Simulation summary

Cu2InGaTe4 (space group I-4); r2SCAN+rVV10; effective mass of electrons 0.08 m_e
C₁₀H₈N₄O₆V (space group P2₁, #4); r2SCAN+rVV10; effective mass of electrons 13.00 m_e
CdCoAsO₅H (space group Pnma, #62); r2SCAN+U; effective mass of electrons 0.36 m_e
RbLuP2O7 (space group P21/c); r2SCAN meta-GGA; effective mass of electrons 0.52 m_e
C15H13N3O5 (space group P-1); r2SCAN+rVV10; effective mass of electrons 15.00 m_e
AgRbH₂Br₄ (space group I222, #23); r2SCAN+rVV10; effective mass of electrons 0.38 m_e
PaTiBr6 (space group C2/m); r2SCAN+U+rVV10; effective mass of electrons 4.60 m_e
Cs2Ag2TiS4 (space group P42/mcm); r2SCAN+rVV10; effective mass of electrons 1.00 m_e
RbGe (space group I41/acd); r2SCAN meta-GGA; effective mass of electrons 0.43 m_e
ErKO₂ (space group R3̄m, #166); r2SCAN meta-GGA; effective mass of electrons 0.66 m_e
CaFeTeO6 (space group P312); r2SCAN+U; effective mass of electrons 2.90 m_e
AgAsO₂ (space group C2, #5); r2SCAN meta-GGA; effective mass of electrons 1.50 m_e
VMgO₃ (space group Pnma, #62); r2SCAN+U; effective mass of electrons 1.20 m_e
NaBS₄O₁₄ (space group P2₁/c, #14); r2SCAN meta-GGA; effective mass of electrons 0.82 m_e
PuLi₂Rb₃Br₉ (space group P3̄m1, #164); r2SCAN+rVV10; effective mass of electrons 35.00 m_e
CNS₃BrAsF₆ (space group P1̄, #2); r2SCAN+rVV10; effective mass of electrons 12.00 m_e